formula  space group  theory  theoretical band gap [eV]
Nb2Co2GaSb  I-42d  DFT-HSE06  1.26